With transition-state theory on HSE06-D3(BJ)//r2SCAN+rVV10 with a CCSD(T) cluster correction, we obtain for the etch step (*O)2SiF2 + HCl(g) → (*O)SiClF2 + *OH (HCl breaking the Si-O back bond) on a-SiO2 with 4.1 F atoms/nm² (Si site with initial bond lengths Si-F 1.56, 1.58 Å and Si-O 1.60, 1.61 Å, breaking the 1.61 Å bond, 1.45 nm² cell) (remark: r2SCAN+rVV10 missed its lab check on barriers; one patch of a glass that a learned potential made; one site of one small amorphous model; the surface is metastable, as it has a lower form) a base-10 logarithm of the reaction rate in s⁻¹ per unoccupied site, starting from the gaseous reactant at 1 Torr and 25 °C of -22.7, a base-10 logarithm of the reaction rate in s⁻¹ per unoccupied site, starting from the gaseous reactant at 1 Torr and 250 °C of -12.0, a base-10 logarithm of the reaction rate in s⁻¹ per unoccupied site, starting from the gaseous reactant at 1 Torr and 600 °C of -6.2, a log10 of the rate constant in s⁻¹ for reaction from the adsorbed state at 25 °C of -18.2, a log10 of the rate constant in s⁻¹ for reaction from the adsorbed state at 250 °C of -5.7 and a log10 of the rate constant in s⁻¹ for reaction from the adsorbed state at 600 °C of 0.9. With r2SCAN on HSE06 geometries, we obtain for F on O's site next to N on O's site in InGaZnO4 (P2/m) (Ga and Zn ordered in rows, charge +1, spin 1/2, on the O site with 2 Ga and 2 Zn at a mean 2.03 Å and the O site with 3 In and 1 Zn at a mean 2.12 Å, about Cs symmetry, nucleus: In with 5 O at 2.10 to 2.20 Å and 1 F at 2.30 Å, 3.3 Å from the atom with the most spin) (remark: the isotropic part lacks core polarization) an isotropic part of the ¹¹⁵In hyperfine interaction of -25.8 MHz and an anisotropic ¹¹⁵In hyperfine interaction constant b (A∥ = a + 2b) of 0.41 MHz. With rev-vdW-DF2//r2SCAN+rVV10, we obtain for the reaction Co* + Cl* + HI(g) → CoI* + HCl(g) at a top Co atom (originally bonded to 5 Cl) on CoCl2(10-14) surface (surface area of 1.49 nm² per cell) (remark: not checked against measurements) an energy change on ligand uptake of -0.22 eV. With DFT-HSE06, we obtain for tantalum in an interstitial position (Ta_i) in monoclinic HfO2 (μ_tot(q = 0) = 1 μB, μ_tot(q = -1) = 0 μB) (remark: such energies were too low in their lab check) a vertical PL energy, conduction band electron captured by the defect at q = 0 of 0.08 eV and a vertical absorption energy for exciting an electron from the defect at charge -1 to the conduction band of 1.33 eV. Calculations on the wet-etch step in which H3PO4 and H3O⁺ in water jointly break the Si-O bond of the SiO2 cluster model Si(OSiH3)F2-OSiH3 (3 extra explicit H2O, [preassociated etchant] = 1 M, associative mechanism) with r2SCAN-D4/SMD//B3LYP-D4 (remark: this method missed its lab check; the change with temperature is unreliable) yield a common logarithm of the transition-state theory (TST) rate per bond per second with 1 molar pre-associated etchant at 80 °C of 2.2 and a common logarithm of the transition-state theory (TST) rate per bond per second with 1 molar pre-associated etchant at 160 °C of 2.3. Calculations on SiN(CH3)2_ads + H_ads -> HN(CH3)2_ads + Si_ads on Mo3Si(110) (Si-terminated) with harmonic transition-state theory on optB88-vdW//rev-vdW-DF2 (remark: the same calculation in rev-vdW-DF2 missed its lab check on barriers) yield a log10 of the forward rate constant in s⁻¹ at 200 °C, per site at unit coverages of 2.2, a log10 of the forward rate constant in s⁻¹ at 300 °C, per site at unit coverages of 4.2, a log10 of the forward rate constant in s⁻¹ at 400 °C, per site at unit coverages of 5.7 and a log10 of the backward rate constant in site⁻¹ s⁻¹ at 300 °C and unit coverages of 1.7. Calculations on the reaction NH2* + PhCOOH → C7H5O2* + NH3 (PhCOOH = benzoic acid) on amorphous Si3N4 with 4.3 NH2 and 4.3 NH per nm² (1.16 nm² cell) with ωB97M-V//r2SCAN+rVV10 (remark: not checked against measurements; its edge-sharing tetrahedra may be unusually reactive; one patch of a glass that a learned potential made; the slab has a lower form) yield a ΔE, separated reactants → adsorbed products of -1.04 eV, a ΔE_r for non-interacting reactants going to non-interacting products of -0.72 eV and a desorption energy of the gaseous by-product of 0.32 eV. With optB88-vdW//rev-vdW-DF2, we obtain for CH2CHCCH_ads on ruthenium (10-11) (remark: the same calculation in rev-vdW-DF2 missed its lab check) an adsorption energy E_ads (negative = bound) of -3.97 eV and a formation energy (reference species: CH4(g), H2(g)) of 2.83 eV. Calculations on the initial uptake of bis(cyclopentadienyl)ruthenium after the inhibitor butylphosphonic acid (100 Pa; a full layer wherever it stays) on TiN(100) (bare) versus OH-terminated a-SiO2 at 4.1 per nm² (10 Pa precursor partial pressure) with transition-state theory on r2SCAN+rVV10 (no better than guessing on published processes) (remark: this method missed its lab check on sticking probabilities; first steps on ideal surfaces, not a film's selectivity; one patch of a glass that a learned potential made; the slab has a lower form; this approach missed its lab check on selectivity; uptake on TiN(100) may be too low) yield a log10(rate on TiN(100) / rate on SiO2) at 150 °C of -78.9, a log10(rate on TiN(100) / rate on SiO2) at 250 °C of -63.6 and a log10(rate on TiN(100) / rate on SiO2) at 350 °C of -53.2. Calculations on SiBr4 adsorbed on Si-terminated tetragonal WSi2(112) with optB88-vdW//rev-vdW-DF2 (remark: the same calculation in rev-vdW-DF2 missed its lab check on binding energies) yield an adsorption Gibbs free energy ΔG_ads(T, p) at T = 200 °C and p = 10 Pa, harmonic approximation of 0.63 eV, an adsorption Gibbs free energy ΔG_ads(T, p) at T = 300 °C and p = 10 Pa, harmonic approximation of 0.88 eV and an adsorption Gibbs free energy ΔG_ads(T, p) at T = 400 °C and p = 10 Pa, harmonic approximation of 1.13 eV. Calculations on the aqueous half-reaction [Fe(C2H5NO2)(OH)(H2O)4]²⁺ + e⁻ ⇌ [Fe(C2H4NO2)(H2O)4]⁺ + H2O (ligand, in any protonation state: glycinate) with r2SCAN-D4/SMD//B3LYP-D4 with 12 explicit outer waters (remark: the method's mean absolute error on like measurements is 0.30 V) yield a standard electrode potential vs SHE of 0.03 V. With r2SCAN-D4/SMD//B3LYP-D4 with no outer waters, we obtain for the reaction [Cr(H2O)6]³⁺ + C2H3N3 ⇌ [Cr(C2H3N3)(H2O)5]³⁺ + H2O in aqueous solution (ligand, in any protonation state: 1,2,4-triazole) (remark: the same calculation in ωB97M-V/SMD missed its lab check; the method's mean absolute error on like measurements is 8.8 log units) a log K for binding at 25 °C of 2.9.